1. orthorhombic TlP5 (Pmc21): HSE06 with spin–orbit coupling σa/τ (undoped, 900 K) 0.00027 ×10¹⁸ per Ω m s, relaxation-time-normalized electrical conductivity of the undoped crystal parallel to the b axis at 900 K 0.00026 ×10¹⁸ per Ω m s, intrinsic σ/τ along c at 900 K 0.00028 ×10¹⁸ per Ω m s
2. tetragonal BeZnGe2As4 (I-4): HSE06 with spin–orbit coupling undoped Seebeck coefficient at 600 K in the density-of-states scattering model -423 μV/K, undoped Seebeck coefficient at 900 K in the density-of-states scattering model -192 μV/K
3. CsCl-type YIr: r2SCAN mean onsite force constant of the yttrium atoms 146 N/m, mean onsite force constant of the iridium atoms 110 N/m
4. monoclinic Sb2O5 (C2/c): r2SCAN with spin–orbit coupling (remark: The undoped crystal's own electrons and holes change the coefficient by 10 μV/K or more up to 10¹⁸ per cm³ at 900 K, and the second set's often at heavier doping and lower temperature too. Those values hang on the gap, and on giving electrons and holes the same relaxation time. r2SCAN usually makes a gap too narrow. HSE06 gives these bands a gap of 2.34 eV) intrinsic carrier conc. (T = 900 K) 4.1e+16 cm⁻³
5. monoclinic Ca3HfSi2O9 (P21/c): r2SCAN highest polar LO phonon frequency 1092 cm^-1
6. Pd3In (Pm-3m): r2SCAN electron–phonon coupling constant λ 0.25, relative contribution of the three lowest phonon branches to λ 56 %, superconducting transition temperature 0.00 K, Tc (anisotropic) 0.00 K, Sommerfeld constant γ including the electron-phonon factor (1 + λ) 8.8 mJ/(K² mol of formula units), density of states at the Fermi level for both spins 0.74 per eV per atom
7. orthorhombic La2Zr2O7 (Cmc21): r2SCAN n (E ∥ a) 2.131, n (E ∥ b) 2.084, refractive index nc (E ∥ c) 2.087
8. Y3PO3 (C2/m), holes: r2SCAN with spin–orbit coupling (S²σ/τ)_max at room temperature 20 ×10¹⁰ W/(m K² s), (S²σ/τ)_max at T = 600 K 50 ×10¹⁰ W/(m K² s), (S²σ/τ)_max at T = 900 K 69 ×10¹⁰ W/(m K² s)
9. trigonal InAlRuO6 (P-31c), temperature: 300 K: r2SCAN ω at 50% κph accumulation (100 nm grains) 98 cm^-1, ω at 90% κph accumulation (100 nm grains) 226 cm^-1
10. rhombohedral GaS (R-3m), conduction electrons: PBEsol on HSE06 bands (remark: Along at least one direction, the mobility isn't converged) drift mobility along the a axis at room temperature 89 cm²/Vs, drift mobility μc along c at room temperature 140 cm²/Vs
11. Cu2ZnO4 (I41/a): r2SCAN mean onsite force constant of the copper atoms 385 N/m, mean onsite force constant of the zinc atoms 129 N/m, mean onsite force constant of the oxygen atoms 221 N/m
12. orthorhombic Rb7Au5O2 (Immm), conduction electrons: r2SCAN with spin–orbit coupling (remark: The undoped crystal's own electrons and holes change the coefficient by 10 μV/K or more up to 10¹⁸ per cm³ at 900 K, and the second set's often at heavier doping and lower temperature too. Those values hang on the gap, and on giving electrons and holes the same relaxation time. r2SCAN usually makes a gap too narrow) maximum S²σ/τ at room temperature for abs(S) ≥ 100 μV/K 2.9 ×10¹⁰ W/(m K² s), maximum S²σ/τ at 600 K for abs(S) ≥ 100 μV/K 14 ×10¹⁰ W/(m K² s)
13. CsDyCdSe3 (Cmcm), at 600 K: r2SCAN+rVV10 κL,a 0.96 W/m·K, κ_lat (b axis) 0.32 W/m·K, lattice thermal conductivity along [001] 0.73 W/m·K
14. orthorhombic CuMg14CoO16 (Pmmm): r2SCAN+U (remark: has imaginary modes) most negative phonon frequency -232 cm^-1, phonon cutoff frequency 685 cm^-1, maximum longitudinal phonon frequency at the Gamma point 677 cm^-1
15. SrCaB5O9Cl·H2O (P1): r2SCAN (remark: signs depend on the cell's orientation) d31 coefficient -1.8 pC/N, d32 coefficient -1.3 pC/N, d33 coefficient 6.8 pC/N, d34 coefficient 4.2 pC/N, d35 coefficient -2.2 pC/N, d36 coefficient -1.2 pC/N
16. ZnGa2Se3S (P1): r2SCAN (remark: signs depend on the cell's orientation) linear EO (Pockels) coefficient r13 -0.29 pm/V, linear EO (Pockels) coefficient r42 0.28 pm/V, linear EO (Pockels) coefficient r22 0.27 pm/V, linear EO (Pockels) coefficient r32 0.26 pm/V, linear EO (Pockels) coefficient r31 0.18 pm/V, linear EO (Pockels) coefficient r53 0.15 pm/V
17. cubic WMo (Fd-3m): r2SCAN mean onsite force constant of the tungsten atoms 279 N/m, mean onsite force constant of the molybdenum atoms 254 N/m
18. tetragonal Ba8Zr3Sb4O24 (I4/mmm): r2SCAN root-mean-square displacement of Ba along one axis at 0 K 0.036 Å, root-mean-square displacement of Zr along one axis at 0 K 0.031 Å, root-mean-square displacement of Sb along one axis at 0 K 0.028 Å, root-mean-square displacement of O along one axis at 0 K 0.059 Å
19. hexagonal Ba3MnTi2O9 (P63mc), temperature: 300 K: r2SCAN+U lattice thermal conductivity along the a axis within a single 100 nm grain 3.3 W/m·K, b-axis κph within one 100 nm crystallite 3.3 W/m·K, grain-interior phonon thermal conductivity parallel to c at 100 nm grain size 3.1 W/m·K
20. monoclinic CaAu2F12 (C2): r2SCAN+rVV10 (remark: without LO-TO splitting) ω_max(Γ) 676 cm^-1
21. monoclinic RhAs2 (P21/c): r2SCAN rhodium phonon band centre 200 cm^-1, arsenic phonon band centre 203 cm^-1
22. Rh2P (Fm-3m): r2SCAN phonon cutoff frequency 420 cm^-1, mean phonon frequency 229 cm^-1, Debye temperature from the mean phonon frequency 440 K, largest phonon band gap 58 cm^-1, E_ZPE 42.7 meV/atom, constant-volume specific heat capacity at 298 K 0.282 J/(g K)
23. cubic TiP2O7 (Pa-3), conduction electrons: r2SCAN with spin–orbit coupling thermopower at 600 K for a doping level of 1e+18 cm⁻³ -729 μV/K, thermopower at 600 K for a doping level of 1e+19 cm⁻³ -531 μV/K, thermopower at 600 K for a doping level of 1e+20 cm⁻³ -334 μV/K, thermopower at 600 K for a doping level of 1e+21 cm⁻³ -146 μV/K
24. Ag2InBS4 (I-4), electrons: HSE06 with spin–orbit coupling (S²σ/τ)_max at room temperature 1.9 ×10¹⁰ W/(m K² s), (S²σ/τ)_max at T = 600 K 5.0 ×10¹⁰ W/(m K² s), (S²σ/τ)_max at T = 900 K 8.8 ×10¹⁰ W/(m K² s)
25. monoclinic Ba2Zn2(PO4)2(TeO3) (P21/c): r2SCAN (remark: without LO-TO splitting) ω_max(Γ) 1099 cm^-1
26. orthorhombic LiAlB14 (Imma): r2SCAN with spin–orbit coupling intrinsic carrier conc. (T = 900 K) 1.3e+16 cm⁻³
27. PdSnS (Pca21): r2SCAN with spin–orbit coupling (remark: The undoped crystal's own electrons and holes change the coefficient by 10 μV/K or more up to 10¹⁹ per cm³ at 300 K, up to 10²⁰ at 600 K and up to 10²⁰ at 900 K, and the second set's often at heavier doping and lower temperature too. Those values, of which some even have their sign reversed, hang on the gap, and on giving electrons and holes the same relaxation time. r2SCAN usually makes a gap too narrow. HSE06 gives these bands a gap of 0.33 eV) intrinsic Seebeck coefficient along the a axis at room temperature -272 μV/K, intrinsic Seebeck coefficient along the a axis at 600 K -187 μV/K, intrinsic Seebeck coefficient along the a axis at 900 K -149 μV/K, intrinsic Seebeck coefficient along the b axis at room temperature 45 μV/K, intrinsic Seebeck coefficient along the b axis at 600 K 70 μV/K, intrinsic Seebeck coefficient along the b axis at 900 K 54 μV/K
28. Nb2CAs MAX phase: r2SCAN wavenumber shift per unit pressure of the highest-lying mode 4.2 cm-1/GPa, Grüneisen constant of the highest-frequency vibration 1.51, minimum mode Grüneisen parameter for frequencies at or above 50 cm-1 0.99, B 215 GPa [measured: bulk modulus 224 GPa (MAX phase)]
29. tetragonal ZrP2S6 (P42/m), valence-band holes: HSE06 with spin–orbit coupling thermopower at 600 K for a doping level of 1e+18 cm⁻³ 689 μV/K, thermopower at 600 K for a doping level of 1e+19 cm⁻³ 491 μV/K, thermopower at 600 K for a doping level of 1e+20 cm⁻³ 294 μV/K, thermopower at 600 K for a doping level of 1e+21 cm⁻³ 108 μV/K
30. ZnRu2O6 (P321), at 300 K: r2SCAN κL,a 10 W/m·K, κ_lat (b axis) 10 W/m·K, lattice thermal conductivity along [001] 12 W/m·K
31. rhombohedral Bi2FeInO6 (R3), temperature: 300 K: r2SCAN+U lattice thermal conductivity along the a axis within a single 100 nm grain 2.2 W/m·K, b-axis κph within one 100 nm crystallite 2.2 W/m·K, grain-interior phonon thermal conductivity parallel to c at 100 nm grain size 2.0 W/m·K
32. monoclinic Sb2Te3 (C2/m), conduction electrons: r2SCAN with spin–orbit coupling (remark: The undoped crystal's own electrons and holes change the coefficient by 10 μV/K or more up to 10¹⁹ per cm³ at 600 K and up to 10²⁰ at 900 K, and the second set's often at heavier doping and lower temperature too. Those values hang on the gap, and on giving electrons and holes the same relaxation time. r2SCAN usually makes a gap too narrow. HSE06 gives these bands a gap of 0.38 eV) (S²σ/τ)_max at room temperature 9.4 ×10¹⁰ W/(m K² s), (S²σ/τ)_max at T = 600 K 20 ×10¹⁰ W/(m K² s), (S²σ/τ)_max at T = 900 K 29 ×10¹⁰ W/(m K² s)